Computed values

r2SCAN predicts that Ga7 In12 Mg1 [R-3, #148] has an In 5s orbital occupancy per atom of 1.2, a centre of gravity of the occupied In 5s states with respect to the Fermi energy of -4.90 eV, an In 5p orbital occupancy per atom of 1.8, a centre of gravity of the occupied In 5p states with respect to the Fermi energy of -3.56 eV, a Ga 4s orbital occupancy per atom of 1.2 and a centre of gravity of the occupied Ga 4s states with respect to the Fermi energy of -5.77 eV.
r2SCAN predicts that Ca₃Ga₂Ge₄O₁₄ (calcium gallogermanate) [C2, #5] has a Ga 4s orbital occupancy per atom of 0.5, an occupied Ga 4s band center relative to the valence band maximum of -5.38 eV, a Ga 4p orbital occupancy per atom of 0.8, an occupied Ga 4p band center relative to the valence band maximum of -3.27 eV, a Ge 4s orbital occupancy per atom of 0.6 and an occupied Ge 4s band center relative to the valence band maximum of -6.98 eV.